DFT results

We ran GGA-PBEsol on klockmannite copper(II) selenide (under an applied pressure of 9 GPa) and found that its density of states within about 0.4 eV of the Fermi energy is 0.291 states/eV per atom. When C2GeTi3 in P63/mmc, no. 194 is calculated with r²SCAN, the density of states within about 0.4 eV of the Fermi energy is 0.304 states/eV per atom. When Co5Fe6Ni in Pmmm, no. 47 (+1.6% strain along the [010] axis, no transverse cell relaxation) is calculated with GGA-PBE, the density of states within about 0.4 eV of the Fermi energy is 0.838 states/eV per atom, the spin polarization P close to the Fermi level is -62.49 %, the largest local magnetic moment (spin contribution) is 2.827 μ_B, the strain energy Es is 2.323 meV atom⁻¹ and the stress along the uniaxial loading direction (positive for tension) is 3.793 GPa. When C3GeSi3Sn in P3m1, no. 156 (biaxially strained by +2% in the (0001) plane) is calculated with DFT-LDA, the density of states within about 0.4 eV of the Fermi energy is 0.133 states/eV per atom. When TiZn2 in P63/mmc, no. 194 is calculated with GGA-PBE (remark: doubtful), the density of states within about 0.4 eV of the Fermi energy is 0.677 states/eV per atom and the largest local magnetic moment (spin contribution) is 0.890 μ_B. When Sn5Ge in Cm (+2.4% biaxial strain in the (010) plane) is calculated with GGA-PBE, the density of states within about 0.4 eV of the Fermi energy is 0.142 states/eV per atom, the strain energy Es is 7.633 meV atom⁻¹ and the mean in-plane stress σ∥ (positive = tensile) is 1.394 GPa. When SnZnTe2 in I4/mcm is calculated with GGA-PBEsol, the density of states within about 0.4 eV of the Fermi energy is 0.516 states/eV per atom. We ran GGA-PBEsol on ordered Ta0.25Nb0.75O2 in C2/m, no. 12 (under an applied pressure of 5 GPa) and found that its density of states within about 0.4 eV of the Fermi energy is 0.438 states/eV per atom. We ran PBE+D3(BJ) on S4TaW in Cm, no. 8 (under uniaxial strain of +3.6% in the [100] direction) (remark: doubtful: the average over energy may be far from the value at the Fermi level itself, and can even change the other way) and found that its density of states within about 0.4 eV of the Fermi energy is 0.321 states/eV per atom. When ordered Hf0.5Ti0.5NbO4 in Pm, no. 6 (under an applied pressure of 8 GPa) is calculated with GGA-PBEsol, the density of states within about 0.4 eV of the Fermi energy is 0.434 states/eV per atom. We ran PBE+D3(BJ) on NbS4W in P-3m1, no. 164 (remark: doubtful) and found that its density of states within about 0.4 eV of the Fermi energy is 0.346 states/eV per atom. We ran GGA-PBE on MoN2Nb in P-3m1, no. 164 and found that its density of states within about 0.4 eV of the Fermi energy is 0.422 states/eV per atom. We ran optB88-vdW on AlC2Nb3 in P63/mmc, no. 194 and found that its density of states within about 0.4 eV of the Fermi energy is 0.295 states/eV per atom. When Hf3MoS8 in P-3m1, no. 164 is calculated with rev-vdW-DF2, the density of states within about 0.4 eV of the Fermi energy is 0.253 states/eV per atom. When Hf2ZrNbS8 in P-3m1 (-2% biaxial strain in the (0001) plane) is calculated with PBE+D3(BJ), the density of states within about 0.4 eV of the Fermi energy is 0.203 states/eV per atom, the strain energy Es is 9.655 meV atom⁻¹ and the mean in-plane stress σ∥ (positive = tensile) is -3.723 GPa. We ran r²SCAN+D3(BJ) on cadmium oxide (CdO) in Pmn21, no. 31 (at the lattice parameters of SnO) (remark: doubtful) and found that its density of states within about 0.4 eV of the Fermi energy is 0.063 states/eV per atom.